Calculated properties

CdZn4S5 [I-4] was studied in r2SCAN, where its bulk modulus equals 74 GPa.
ReP3 [Pnma] was studied in r2SCAN, where its bulk modulus equals 182 GPa.
clinohedrite (CaZnSiO4·H2O) was studied in r2SCAN+rVV10, where its bulk modulus equals 100 GPa.
Within r2SCAN+rVV10, BaMgBiF [P4/nmm] is found to have a bulk modulus of 42 GPa.
Within r2SCAN, Ruddlesden-Popper Ba3Zr2S7 [I4/mmm] is found to have a bulk modulus of 65 GPa.
Zn2InGaO5 [P63/mmc] was studied in r2SCAN, where its bulk modulus equals 173 GPa.
MnPtZn2 [Pmmn] was studied in r2SCAN, where its bulk modulus equals 140 GPa.
CdAlBiTe [Pmn21] was studied in r2SCAN+rVV10, where its bulk modulus equals 44 GPa.
Sm2MnRhO6 [P-1] was studied in r2SCAN, where its bulk modulus equals 196 GPa.
Within r2SCAN, LiCuGe [P-6m2] is found to have a bulk modulus of 73 GPa.
Within r2SCAN, Ru2Al3 [I4/mmm] is found to have a bulk modulus of 195 GPa.
ZnMnTi2O6 [R3] was studied in r2SCAN+U, where its bulk modulus equals 182 GPa.